[r2SCAN] orthorhombic TaVC2 [Pmmn]: Debye temperature derived from elastic moduli = 695.1 K
[PBEsol] rhombohedral Mg5S4Se [R3m]: Debye temperature derived from elastic moduli = 319.8 K
[HSE06] orthorhombic In3AlN3Sb [Pmm2]: Debye temperature derived from elastic moduli = 336.1 K
[LDA] LaTeF [P4/nmm]: Debye temperature derived from elastic moduli = 285.1 K